r²SCAN predicts that GaPtZr4 (space group I422) has a B_0 of 128 GPa.
r²SCAN predicts that CuCd2InS4 (space group I-4) has a B_0 of 67 GPa.
r2SCAN+rVV10 gives PdHgCs2Br6 (space group I4/mmm) a B_0 of 20 GPa.
r²SCAN gives NbZr3N4 (space group Pm-3m) a B_0 of 276 GPa.
r²SCAN gives PtS (space group P42/mmc) a B_0 of 144 GPa.
r²SCAN predicts that Sc5Te8 (space group C2/m) has a B_0 of 36 GPa.
r2SCAN+rVV10 predicts that Sn4PbTe5 (space group I4/mmm) has a B_0 of 46 GPa.
r2SCAN+rVV10 predicts that PdCa3Sb2 (space group Pnma) has a B_0 of 48 GPa.